First-principles data

[LAK with a full core hole on r2SCAN geometries] InGaZnO₄ with an amorphous structure, O atom (of those within 4 Å) whose 1s level changes most at an O vacancy (charge +2) (remark: such values missed their lab check; a learned potential made the glass; some sites include a lasting rearrangement of the glass): mean O K-edge absorption onset over the 9 sites bonded to 2 In, 1 Ga and 1 Zn (cross-section threshold 0.25 Mb, 1 eV broadening, calibrated to the measured ZnO peak) = 531.68 eV, average O K-edge XAS onset for the 6 atoms with 3 In and 1 Ga nearest neighbors (σ_abs = 0.25 Mb, 1 eV broadening, calibrated against the measured peak of ZnO) = 531.67 eV, average O K-edge XAS onset for the 4 atoms with 3 In and 1 Zn nearest neighbors (σ_abs = 0.25 Mb, 1 eV broadening, calibrated against the measured peak of ZnO) = 531.63 eV, average O K-edge XAS onset for the 6 atoms with 1 In and 2 Ga nearest neighbors (σ_abs = 0.25 Mb, 1 eV broadening, calibrated against the measured peak of ZnO) = 532.20 eV, mean O K-edge absorption onset over the 6 sites bonded to 1 In, 1 Ga and 1 Zn (cross-section threshold 0.25 Mb, 1 eV broadening, calibrated to the measured ZnO peak) = 531.54 eV, mean O K-edge absorption onset over the 9 sites bonded to 1 In, 1 Ga and 2 Zn (cross-section threshold 0.25 Mb, 1 eV broadening, calibrated to the measured ZnO peak) = 532.07 eV